First-principles data

Zr<sub>2</sub>TaNbGe<sub>2</sub> (space group P-4m2, no. 115) was studied in revTPSS, where its electronic DOS in a window of about ±0.2 eV centered on the Fermi energy equals 0.394 states/eV per atom.